Computed values

With r2SCAN meta-GGA, we obtain for the (111) surface of Sc2Ni2Pb (Cmmm) (no spin) a surface energy of 1.20 J m⁻².

With the RPA on formation and cohesion (on r2SCAN's orbitals), we obtain for Ti2Zn2In (Cmmm) a RPA cohesive energy of 2.98 eV atom⁻¹.

With HSE06+D3, we obtain for CuTaS3 (Pnma) a magnetization M of 0.00 μ_B/atom.

With r2SCAN meta-GGA, we obtain for a (11-20)-oriented surface of dinickel germanide (P63/mmc) (no spin) a surface energy of 1.44 J m⁻².

Calculations on the (001) surface of SrSi7P10 (P1) with r2SCAN meta-GGA yield a surface energy of 0.73 J m⁻².

Calculations on a (21-31)-oriented surface of Zr2NiAl3 (R-3m) with r2SCAN meta-GGA yield a vacuum work function of 3.85 eV.

With r2SCAN meta-GGA, we obtain for Tc3P (I-42m) a K0 of 272 GPa.

Calculations on Sr2EuSbO6 (P21/c) with r2SCAN meta-GGA yield a maximum magnetic moment on an individual atom of 5.91 μ_B, a saturation magnetisation μ_0M_s of 0.48 T and an energy of the lowest non-ferromagnetic order relative to the ferromagnetic state of 2 meV per magnetic atom.